First-principles data

formula  space group  case  functional  remark  result
MnFeZn₄  P4/mmm, No. 123  -  HISS  -  net moment 1.2 μB/atom
FrScSe₂  R-3m, No. 166  -  HISS  -  lowest optical phonon at the zone centre (negative if imaginary) 52.26 cm⁻¹
Zr3Cu4Ga2  P-62m  -  DFT-PBEsol  -  phonon-limited resistivity at 300 K 56 μΩ cm
Nb2WCN2  Amm2  -  DFT-HSE06  without LO-TO splitting  top optical phonon 655 cm-1
BaGe2Si2  P-3m1  -  DFT-r2SCAN  -  volume 25 Å³/atom
SrPdF6  Fm-3m  +3% biaxial strain in the (001) plane, other dimensions held  DFT-PBEsol  -  energy relative to the unstrained cell 13.28 meV/atom; mean in-plane stress, positive in tension 3.219 GPa
Ti2Pd2LiAg  Amm2  -  DFT (LDA)  -  volume 15 Å³/atom
Sn₇SSe₅Te  R3m, No. 160  -  DFT-r2SCAN  doubtful: the gap is so narrow that the bands may be inverted  hole mass (harmonic mean over directions) 0.236 m_e
ZnCd₂C₃N₆  C2/m, No. 12  at 16 GPa  DFT-r2SCAN  -  calculated smallest direct gap 3.123 eV
Lu₃GaSiGe₃O₁₄  C2/m, No. 12  -  DFT-HSE06  doubtful: it includes the strain energy of another functional's geometry  energy of mixing from Lu4SiGe3O14 and Ga4SiGe3O14 in the R-3m structure -13.97 meV/atom
AgSn₃  P4/mmm, No. 123  -  DFT-HSE06  -  bulk modulus 60 GPa
LiCaYF6  P3  -  DFT-r2SCAN  without LO-TO splitting  top optical phonon 443 cm-1